Calculated properties

Crystal  Symmetry  Case  Theory  N(E) within ~0.2 eV of EF [states/eV per atom]  Mean biaxial stress (tension positive) [GPa]
platinum palladium silicide PtPdSi2  P21/m  +2.4% biaxial strain parallel to (010)  DFT-r2SCAN  0.256  4.781